First-principles data

Ba2Cd2O2TeSe (P3m1, No. 156) by r2SCAN+rVV10 → ab-plane hole mass 0.51 mₑ
Ba3ThS7 (Imm2) by r2SCAN+rVV10 → cell volume per atom 28.2 Å³ per atom
Hf3GeO8 (P-43m, No. 215) by DFT-r2SCAN → bulk modulus B 248 GPa
C13H9ClO2 (P-1, No. 2) by r2SCAN+rVV10 → hole eff. mass (25° from [1−10]) 8.0 mₑ, hole eff. mass (18° from [110]) 10 mₑ, hole mass 17° off the c-axis 18 mₑ
EuNpO3 (Pnma, No. 62) by r2SCAN+U → absolute difference between majority- and minority-spin VBM energies 3.54 eV, spin splitting between the conduction band edges 0.94 eV
Ag7Te2Se2 (Cm, No. 8) by DFT-r2SCAN → average Bader volume of Ag 21.1 Å³, average Bader volume of Te 32.1 Å³, average Bader volume of Se 26.6 Å³
WPt6Cu (P4/mmm, No. 123) by DFT-r2SCAN → cell volume per atom 14.8 Å³ per atom
Sr4GeBr4 (C2/m, No. 12) by r2SCAN+rVV10 shifted to the HSE06 gap → static refractive index n(0) 2.35, electronic dielectric constant 5.52, refractive index at 589 nm 2.82, birefringence Δn at long wavelengths 0.199, birefringence at a wavelength of 589 nm 0.224, energy at which direct absorption first reaches 1 per micrometre 0.96 eV